DFT results

CaAl2S4 (space group R-3m, rhombohedral), +4.5% shear deformation between [1-100] and [0001] | rVV10 (remark: without LO-TO splitting) | highest phonon wavenumber at q = 0 (without LO–TO splitting): 568 cm-1